Computed values

Sn2Pb3Se6 (C2) by rVV10 (remark: doubtful: it includes the strain energy of another functional's geometry) => ΔEf -0.43 eV per atom
PrRhSi (P4/nmm) by PET-OMat-S (machine-learned potential) => ΔEf -0.94 eV per atom
AgCuHgGeS4 (I-4) by HSE => ΔEf -0.36 eV per atom
TaMoAu2 (Cmmm) by optB88-vdW (remark: doubtful: it includes the strain energy of another functional's geometry) => ΔEf 0.06 eV per atom